Calculated properties

hexagonal VN (P-6m2), interstitial Nb diffusion by r2SCAN (remark: not checked against measurements) => migration barrier within the (001) plane 3.03 eV, upper bound on the migration barrier for three-dimensional diffusion 3.41 eV, transition-state solution energy of Nb, highest saddle, vs. elemental bulk Nb 12.92 eV, energy of the true interstitial relative to the lowest-energy configuration, in which it occupies a host site 2.46 eV, interstitial migration energy E_m along a path that never takes a substitutional site 2.57 eV
gaseous InBr3(py), name: tribromo(pyridine)indium by binary-encounter-Bethe (BEB) theory on Hartree-Fock orbitals with an ωB97M-V threshold (remark: not checked against measurements) => electron-impact TICS at 10 eV 0.0849 Å², electron-impact TICS at 12 eV 1.72 Å²